When Ga$_2$GeTe (P$\bar{4}$m2, No. 115) (wavelength: 248) is calculated with HSE06, the HSE06 refractive index at 248 nm is 2.64 and the double refraction at 248 nm calculated from HSE06 hybrid-functional bands is 0.094.
We ran HSE06 on LuZn$_3$N$_3$ (P6$_3$/mmc, No. 194) and found that its theoretical minimum direct energy gap is 1.68 eV.
We ran Boltzmann equation in r2SCAN on Cs$_2$PdAs$_2$ (Cmcm, No. 63) and found that its relative coherence contribution to the lattice thermal conductivity at 300 K (BTE, r2SCAN) is 13.36 %, its lattice thermal conductivity anisotropy κ$_{max}$/κ$_{min}$ at 300 K (r2SCAN) is 2.15, its smallest principal value of the lattice thermal conductivity tensor at 300 K calculated with the r²SCAN functional is 0.39 W/(m K), its r2SCAN average phonon linewidth-to-frequency ratio at 300 K is 3.6 % and its BTE-calculated mean phonon thermal conductivity κ$_{ph}$ at 300 K using the r²SCAN functional is 0.59 W/(m K).
When chalcopyrite CuBSe$_2$ (I$\bar{4}$2d, No. 122) is calculated with r2SCAN, the LTC in the direction of easiest heat flow at 300 K from the phonon Boltzmann equation at the r2SCAN level is 7.93 W/(m K).